{"formula": "C", "sg": "Fd-3m", "case": "N on C's site next to O on C's site, charge 0, Cs symmetry", "xc": "PBEsol at r²SCAN's lattice", "average distance between the defect O atom and 2 neighboring C atoms [Å]": 1.407, "average distance between the defect N atom and 3 neighboring C atoms [Å]": 1.448}